IrNi$_3$ (space group P4/mmm, #123), (110) surface plane, 11.0 Å slab / HSE06 (remark: doubtful: it includes the strain energy of another functional's geometry) / surface energy: 1.64 J/m²
Mn2Co (space group I41/amd), (001) surface, 5.2 Å film / PBEsol (remark: not the ground state; doubtful: the cells may be in different spin or electronic states, so their differences needn't come from the stated change) / surface energy: 3.12 J/m²
LaPtGa$_2$Al (space group Imm2, #44), (100) surface plane, 4.3 Å slab / PBEsol / surface energy: 1.39 J/m²
Sr$_3$MgIn$_2$ (space group P4/mmm, #123), (110) surface plane, 5.7 Å slab / N12 (remark: doubtful: it includes the strain energy of another functional's geometry) / surface energy: 0.59 J/m²
BaAgP (space group P63/mmc), (11-20) surface, 8.9 Å film / r2SCAN+SOC / surface energy: 0.80 J/m²
CrN2 (space group P-6m2), (11-20) surface, 9.4 Å film / PBEsol+U (remark: doubtful: it includes the strain energy of another functional's geometry) / surface energy: 1.95 J/m²
Hf2TiIrO8 (space group Cmm2), (010) surface, 10.1 Å film / HISS (remark: doubtful: it includes the strain energy of another functional's geometry) / surface energy: 1.24 J/m²
La$_2$AgCu (space group Pmn2$_1$, #31), (010) surface plane, 15.0 Å slab / HSE06 (remark: doubtful: it includes the strain energy of another functional's geometry) / surface energy: 0.93 J/m²
ordered Mg$_{0.25}$Hg$_{0.25}$Zn$_{0.5}$Te (space group P3m1, #156), (11$\bar{2}$0) surface plane, 8.8 Å slab / PBEsol / surface energy: 0.23 J/m²
ScFe$_4$P$_2$ (space group P4$_2$/mnm, #136), (100) surface plane, 10.2 Å slab / r2SCAN (remark: doubtful: it includes the strain energy of another functional's geometry) / surface energy: 2.11 J/m²
WFePt$_2$ (space group P4/mmm, #123), (110) surface plane, 3.8 Å slab / HSEsol (remark: doubtful: it includes the strain energy of another functional's geometry) / surface energy: 2.72 J/m²
Ba$_2$CuO$_4$ (space group I4/mmm, #139), (001) surface plane, 12.8 Å slab / HSE06 (remark: doubtful: it includes the strain energy of another functional's geometry) / surface energy: 0.32 J/m²
Ni2CuAl2 (space group P3m1), (11-20) surface, 4.0 Å film / r2SCAN / surface energy: 1.71 J/m²
CoNiAs (space group F$\bar{4}$3m, #216), (110) surface plane, 3.8 Å slab / WC (remark: doubtful: it includes the strain energy of another functional's geometry) / surface energy: 1.67 J/m²
CsTaSBr4 (space group C2), (100) surface, 11.3 Å film / SCAN+rVV10 (remark: doubtful: it includes the strain energy of another functional's geometry) / surface energy: 0.11 J/m²
PtAgBi6 (space group R-3), (11-20) surface, 3.5 Å film / PBEsol / surface energy: 0.53 J/m²
Au$_6$Cu$_3$Ga$_2$ (space group P$\bar{1}$, #2), (100) surface plane, 13.7 Å slab / r2SCAN (remark: doubtful: the cells may differ in a second way, such as a distortion that only some of them made, so their differences needn't come from the stated change) / surface energy: 0.94 J/m²
PbS (space group P6$_3$/mmc, #194), (11$\bar{2}$0) surface plane, 10.2 Å slab / PBEsol / surface energy: 0.46 J/m²
L21 Ni$_2$MnIn, (110) surface plane, 4.2 Å slab / CHGNet 0.3.0 (machine-learned potential) / surface energy: 0.77 J/m²
Mg$_2$Sc$_6$O (space group Fm$\bar{3}$m, #225), (111) surface plane, 10.4 Å slab / MACE-MPA-0 (machine-learned potential) / surface energy: 1.20 J/m²
Cs$_2$SnCl$_6$ (space group P$\bar{3}$m1, #164), (10$\bar{1}$0) surface plane, 12.5 Å slab / HSE06 / surface energy: 0.09 J/m²
LaCu$_2$GaSn (space group P4/nmm, #129), (100) surface plane, 6.6 Å slab / r2SCAN (remark: doubtful: the cells may differ in a second way, such as a distortion that only some of them made, so their differences needn't come from the stated change) / surface energy: 1.28 J/m²
Pt$_2$AuZn$_7$ (space group P3m1, #156), (11$\bar{2}$0) surface plane, 6.4 Å slab / SevenNet-0 (machine-learned potential) / surface energy: 0.73 J/m²
Ta5Rh (space group Cmmm), (010) surface, 13.6 Å film / PBEsol / surface energy: 3.03 J/m²